Crystal & Functional & Energy of the magnesium compound's zinc blende above its rock salt in PBE+D3 [meV per formula unit] & Energy of the host's rock salt above its zinc blende in PBE+D3 [meV per formula unit] \\
\hline
hexagonal ZnS & PBE+D3 & 203 & 501 \\